DFT results

Task: estimate the HSE result for Hf on the W site in Zr2W2C3 (zirconium tungsten carbide) [R-3m] (1 in 8).
Answer: DOS within ~0.4 eV of EF 0.251 states/eV per atom

Task: estimate the SevenNet-l3i5 (machine-learned potential) result for the (111) surface of Mn [Pm-3n] (4.1 Å film).
Answer: specific surface energy 2.83 J/m2

Q: What does GGA-PBEsol give for AgSr2O2Br(11-20) [R-3m] (6.0 Å film)?
A: The ionization potential is 3.81 eV.

Task: estimate the PBEsol+DMFT result for ε-Al8Fe5.
Answer: largest long-lived d-shell local moment in the paramagnetic state 1.312 Bohr magnetons and maximum instantaneous local moment of a d shell 2.055 Bohr magnetons

Task: estimate the PBEsol+DMFT result for Ba2LaRuS6 (barium lanthanum ruthenium sulfide) [Fm-3m] (remark: not the ground state).
Answer: largest long-lived d-shell local moment in the paramagnetic state 2.000 Bohr magnetons and maximum instantaneous local moment of a d shell 2.403 Bohr magnetons

Task: estimate the GLLB-SC result for PNF2 [Cmc21].
Answer: computed bandgap 9.65 eV

Q: What does GGA-PBEsol give for a neutral H interstitial defect in ordered In0.5Ga0.5F3 [P-31c] (48-atom cell, from the pure elements)?
A: The defect formation energy is 1.13 eV.

Q: What does PET-OMAD-S (machine-learned potential) give for CaNb11Au4 intermetallic [Cc] (far pair)?
A: The pairwise interaction energy ΔE_int (positive = repulsive) is -0.039 eV.

Task: estimate the r²SCAN result for the (110) surface of Rh3Pt [P4/mmm] (3.8 Å film) (remark: doubtful).
Answer: DOS within ~0.2 eV of EF 2.075 states/eV per atom

Q: What does GGA-PBEsol give for Ag2Cu7 [Immm]?
A: The DOS within ~0.2 eV of EF is 0.274 states/eV per atom.

Task: estimate the PET-OMat-S (machine-learned potential) result for Zr2CoNi3Ge3 (zirconium cobalt nickel germanide) [Amm2].
Answer: bulk modulus B0 157 GPa

Q: What does GGA-PBEsol give for Pd8Zn2Sb (palladium zinc antimonide) [C2/m]?
A: The mean atomic volume is 14.8 Å^3/atom.

Q: What does GGA-PBEsol give for Ge on the Bi site in NaBiTi2O6 (sodium bismuth titanium oxide) [P4mm] (1 in 4)?
A: The total spin moment ms of the cell is 1 Bohr magnetons and the largest atomic spin magnetic moment is 0.187 Bohr magnetons.

Q: What does r²SCAN give for a (11-20) slab of Ru5Ni3 intermetallic [P-6m2] (4.0 Å film)?
A: The electron work function is 4.42 eV.

Task: estimate the v2-sregTM result for a (110) slab of Nb3Au intermetallic [P4/mmm] (9.5 Å film).
Answer: electron work function 4.50 eV

Task: estimate the r²SCAN result for a thin film exposing the (10-10) face of BaSr2Au6 intermetallic (about 7 Å thick ({11-20} on the underlying hexagonal axes), with Pt for the outermost Au).
Answer: electron work function 3.93 eV